| Compound | Symmetry | System | Functional | Remark | Result |
|---|---|---|---|---|---|
| orthorhombic W3VCN | Imm2 | -3% biaxial strain in the (010) plane | PET-MAD-S 1.6 (machine-learned potential) | without LO-TO splitting | maximum zone-center phonon frequency (no LO-TO splitting) 818 cm⁻¹ |
| tetragonal Co4Ni4AsP3 | I4mm | at 10 GPa | r2SCAN+SOC | - | mean atomic volume 11 Å^3/atom |
| rhombohedral AuIn2Sn2Sb | R-3m | - | r2SCAN+SOC | - | calculated energy gap 0.0 eV |
| orthorhombic In2GaAsBi2 | Imm2 | - | PET-MAD-S 1.6 (machine-learned potential) | - | mean atomic volume 33 Å^3/atom |